First-principles data

According to HSE, C on O's site in rutile HfO2 (P42/mnm) (remark: further charges may be stable) has a (4+/−) defect level above the top of the valence band of 2.73 eV, a (4+/−) defect level below the bottom of the conduction band of 2.91 eV, a (−/2−) defect level above the top of the valence band of 3.32 eV and a (−/2−) defect level below the bottom of the conduction band of 2.32 eV. According to r2SCAN with HSE06 band edges, Li vacancy in LiAlSi2O6 (C2/c) (in the growth that favours it most) (remark: further charges may be stable) has an E$_f$(q = 0, E$_F$ = E$_{VBM}$) of 1.61 eV and an E$_f$(q = -1, E$_F$ = E$_{VBM}$) of 3.35 eV. At the HSE level, an ordered CdTe$_{0.2}$S$_{0.8}$(100) slab (I$\bar{4}$m2) (outermost layer Cd$_5$TeS$_4$, subsurface Cd$_5$TeS$_4$, from the bulk band edges) shows an E$_{vac}$ − E$_{CBM}$ of 4.52 eV. According to r²SCAN, ordered Hf$_{0.875}$Zr$_{0.125}$O$_2$ (I$\bar{4}$m2) has an energy above the convex hull of 45 meV/atom, a cohesion energy of 7.74 eV per atom, a ρ of 9.94 g/cm3, a formation energy with SOC of -3.744 eV per atom and a cohesive energy E$_c$ including the spin-orbit interaction of 7.63 eV per atom. According to HSE, the Li$_\text{Zn}$-Li$_\text{Zn}$ associate in GaInO$_4$Zn (P2/m) (ordered alloy structure) (remark: the host may rearrange around Li_Zn–Li_Zn(0)) has a spin magnetic moment in the 0 charge state of 0 Bohr magnetons. According to r²SCAN, a L21 Co$_2$GaHf(100) slab (outermost layer half a plane of Co, subsurface HfGa) has a mean in-plane tensile surface stress of 3.4 N/m. At the r2SCAN+rVV10 with HSE06 band edges level, Sb$_\text{Te}$ in InSiTe$_3$ (P$\bar{3}$1m) shows a ZPL (e⁻ capture at q = 0) of 0.64 eV, a reorganisation energy λ for electron capture by a centre of charge 0 of 0.15 eV, a mean phonon energy of the q → q − 1 electron-capture transition with q = 0 of 19 meV, a lower bound to the Huang-Rhys S factor for electron capture at a centre in charge state 0 of 8.2, a classical barrier for nonradiative electron capture in the 0 charge state of 0.39 eV and an emission peak energy for radiative electron capture in charge state 0 of 0.49 eV. According to r2SCAN with HSE06 band edges, V$_\text{Nd}$ in Er$_3$NdS$_6$ (P2$_1$/m) (under the most favorable growth conditions for the defect) (remark: further charges may be stable) has a defect formation enthalpy with the Fermi energy at midgap of 2.02 eV. At the r²SCAN level, an O$_2$Sc$_2$Te(001) slab (I4/mmm) (outermost layer half a plane of Te, subsurface Sc, from the bulk band edges) shows an E$_{vac}$ − E$_{CBM}$ of 5.42 eV. According to r²SCAN, the (110) surface of Y4CN (Imma) (ending in Y4CN over Y4CN) has an E$_{vac}$ − E$_F$ of 2.64 eV. According to r²SCAN, an alpha-NbO$_2$(100) slab (I4$_1$/a) (outermost layer O, subsurface O and Nb) has a calculated surface electronic gap of 0.00 eV. At the HSE level, K on Ba's site in Ba2LaTaO6 (P21/c) shows a (+/−) defect level above the top of the valence band of 0.91 eV and a (+/−) defect level below the bottom of the conduction band of 4.18 eV. At the r²SCAN level, an O$_5$Sb$_2$(110) slab (C2/c) (outermost layer O, subsurface SbO) shows a calculated surface electronic gap of 1.36 eV. According to HSE, the As$_\text{Si}$-C$_\text{O}$ associate in alpha-quartz O$_2$Si (remark: As_Si–C_O(+4) may not be converged; As_Si–C_O can rearrange into a lower defect; the host may rearrange around As_Si–C_O(+2); the host may rearrange around As_Si–C_O(+4)) has a (4+/2+) defect level above the top of the valence band of 0.54 eV and a (4+/2+) defect level below the bottom of the conduction band of 7.24 eV. According to HSE, a Cd$_2$Sb$_2$Sr(10$\bar{1}$2) slab (P$\bar{3}$m1) (outermost layer half a plane of Sr, subsurface Cd, from the bulk band edges) has an E$_{vac}$ − E$_{CBM}$ of 2.85 eV. According to HSE, a substitutionally disordered alloy of ZnSn(As$_{1-x}$P$_x$)$_2$ (x = 0.896) (I$\bar{4}$2d) has a calculated bandgap energy of 1.62 eV. At the r²SCAN level, a S$_2$TeZn$_3$(101) slab (Cc) (outermost layer Zn, subsurface ZnTeS$_2$, from the bulk band edges) shows an E$_{vac}$ − E$_{CBM}$ of 3.74 eV. According to HSE, a zinc-blende MgTe(100) slab (outermost layer half a plane of Mg, subsurface Te, from the bulk band edges) has an E$_{vac}$ − E$_{CBM}$ of 4.12 eV. At the r²SCAN level, an AgGaSr(0001) slab (P$\bar{6}$m2) (outermost layer half a plane of Sr, subsurface AgGa) shows a vertical relaxation of surface strontium (negative towards the centre of the slab) of -0.23 Å. At the r²SCAN level, a dilute Al impurity in B$_2$C$_2$La (P4/mbm) (remark: it replaces B) shows an E$_{sol}$ at the solubility limit of 2.33 eV and a solute relaxation volume of 13.5 Å³ per solute atom. At the r²SCAN level, the (110) surface of EuHg (Pm-3m) (ending in EuHg over EuHg) shows a surface energy per unit area of 0.69 J/m2. At the r²SCAN level, the (011) surface of Ba6Bi2Te3O18 (Immm) (ending in Ba over O and 2 O, from the bulk band edges) shows an ionisation energy of 3.94 eV. According to HSE, a BrN$_3$Pr$_6$S$_4$(103) slab (Pnma) (outermost layer Br (out of SBr), subsurface PrS, PrBr, S, S (out of SBr) and S, from the bulk band edges) (remark: 4f levels left out) has an ionisation energy of 5.48 eV. At the r²SCAN level, a substitutionally disordered alloy of (Zn$_x$Mg$_{1-x}$)$_2$PN$_3$ (x = 0.625) (Cmc2$_1$) shows a ΔH$_f$ of -0.76 eV per atom.